Computed values

Q: What does BEEF-vdW give for a Pt dopant on a Ni site in Ca2Rh3Ni [R-3m] (1 in 4) (remark: doubtful: it includes the strain energy of another functional's geometry)?
A: The substitution energy is -1.04 eV.

Q: What does rVV10 give for a Se dopant on a Te site (site 2 of 5) in ordered PtS0.75Te1.25 [P3m1] (1 in 20)?
A: The substitution energy is -0.05 eV.

Q: What does DFT-PBEsol give for a Hf dopant on a Sn site in Ti3Sn [Pm-3m] (1 in 8)?
A: The substitution energy is 1.42 eV.

Q: What does DFT-r2SCAN give for Au substituting for Ag (3-fold site) in Ag3SiF7 [Cm] (1 in 9) (remark: doubtful: it includes the strain energy of another functional's geometry)?
A: The substitution energy is 1.34 eV.

Q: What does PET-OMat-S (machine-learned potential) give for a Mn dopant on a Mo site in ZrMoZn4 [F-43m] (1 in 4)?
A: The substitution energy is 0.02 eV.

Task: estimate the DFT-r2SCAN result for a Na dopant on a Sc site in AlB2-type ScB2 (1 in 8).
Answer: substitution energy 4.00 eV

Q: What does DFT-HSE06 give for Bi substituting for Ca in CaAg2Se2 [P-3m1] (1 in 6) (remark: doubtful: it includes the strain energy of another functional's geometry)?
A: The substitution energy is 5.05 eV.

Task: estimate the DFT-r2SCAN result for a Se dopant on an As site (site 2 of 3) in Ga3AlAs3Sb [R3m] (1 in 12) (remark: doubtful).
Answer: substitution energy 0.43 eV

Q: What does DFT-HSE06 give for a Cd dopant on a Zn site (site 1 of 4) in ordered Mg0.5Zn0.5Se [Cm] (1 in 8)?
A: The substitution energy is 0.26 eV.

Task: estimate the DFT-r2SCAN result for a Zn dopant on a Ga site (next to 4 Cu, 4 Ga and 2 Pd) in Pd2Cu3Ga8 [Cmmm] (1 in 16).
Answer: substitution energy -0.01 eV

Task: estimate the PET-OMat-S (machine-learned potential) result for Se substituting for S (site 2 of 3) in Cd3Zn4S3Te4 [R3m] (1 in 9).
Answer: substitution energy 0.02 eV

Task: estimate the DFT-PBEsol result for a N dopant on an O site (site 2 of 5) in SiO2 [Cmc21] (1 in 16).
Answer: substitution energy 5.31 eV

Task: estimate the r²SCAN+SOC result for an In dopant on a Ge site (site 3 of 10) in Ge10Si5C [Pm] (1 in 20) (remark: doubtful: it includes the strain energy of another functional's geometry).
Answer: substitution energy 0.70 eV

Q: What does DFT-HSE06 give for a Ca dopant on a Ba site in scheelite-type BaWO4 (1 in 4)?
A: The substitution energy is 0.70 eV.

Task: estimate the mBEEF result for a Br dopant on an O site (1-fold site) in BaTiV2O8 [P-3m1] (1 in 24) (remark: doubtful: it includes the strain energy of another functional's geometry).
Answer: substitution energy 2.34 eV

Task: estimate the PET-OMAD-S (machine-learned potential) result for Cd substituting for Al (site 2 of 3) in Al3B2P5 [R3m] (1 in 9).
Answer: substitution energy 1.77 eV

Q: What does AM05 give for a Cu dopant on a Ru site in modified-fluorite RuO2 (1 in 8) (remark: doubtful: it includes the strain energy of another functional's geometry)?
A: The substitution energy is 1.76 eV.

Task: estimate the DFT-PBEsol result for a Ga dopant on a Ge site in ZrPtGe [P63mc] (1 in 12).
Answer: substitution energy -0.12 eV

Task: estimate the rVV10 result for an Al dopant on a Sn site (next to 3 S and 3 Se) in Sn3PtS4Se4 [Pm] (1 in 6).
Answer: substitution energy -0.73 eV

Q: What does DFT-PBEsol give for a S dopant on a F site (site 2 of 3) in FrY2F7 [Cmmm] (1 in 21)?
A: The substitution energy is 5.83 eV.

Task: estimate the DFT-HSE06 result for Na substituting for Sn in alpha-Sn [Fd-3m] (1 in 32) (remark: doubtful: it includes the strain energy of another functional's geometry).
Answer: substitution energy 2.07 eV

Q: What does r²SCAN+SOC give for a Ti dopant on a Ta site (site 1 of 2) in HfTa2MoC3 [R3m] (1 in 8) (remark: doubtful: it includes the strain energy of another functional's geometry)?
A: The substitution energy is -0.49 eV.

Q: What does DFT (LDA) give for Si substituting for P in RbAlPH [P63mc] (1 in 18) (remark: doubtful: it includes the strain energy of another functional's geometry)?
A: The substitution energy is 2.58 eV.

Task: estimate the DFT-PBEsol result for an Y dopant on a Ca site in ordered Ba0.5Ca0.5 [R-3m] (1 in 16).
Answer: substitution energy 0.69 eV

Q: What does rev-vdW-DF2 give for a Sb dopant on a Zn site in Ti2ZnN MAX phase (1 in 8) (remark: doubtful: it includes the strain energy of another functional's geometry)?
A: The substitution energy is -1.17 eV.

Task: estimate the r²SCAN+SOC result for a Cd dopant on an Ag site (site 3 of 4) in Pd3Ag7 [P-1] (1 in 21) (remark: doubtful: it includes the strain energy of another functional's geometry).
Answer: substitution energy -0.61 eV

Task: estimate the OFR2 result for an Ag dopant on a Pd site in B20 PdAl (1 in 16) (remark: doubtful: it includes the strain energy of another functional's geometry).
Answer: substitution energy 1.35 eV

Task: estimate the TM result for a Hf dopant on a Cu site in wurtz-stannite MgCu2SiS4 (1 in 8) (remark: doubtful: it includes the strain energy of another functional's geometry).
Answer: substitution energy 1.10 eV

Task: estimate the DFT-r2SCAN result for a S dopant on a N site (next to 4 Hf, 1 Mo and 1 Ti) in Hf2TiMoN2 [Amm2] (1 in 8) (remark: doubtful).
Answer: substitution energy 2.39 eV

Task: estimate the DFT-PBEsol result for an Al dopant on a Hg site (site 1 of 3) in Hg3Zn4Te7 [P1] (1 in 6) (remark: doubtful).
Answer: substitution energy 0.17 eV

Q: What does SOGGA give for a Ru dopant on a Mo site in CsMo3S3 [P63/m] (1 in 12)?
A: The substitution energy is 1.48 eV.

Task: estimate the DFT-PBEsol result for Sc substituting for Ti in TiGa6 [P63/mmc] (1 in 6).
Answer: substitution energy -0.38 eV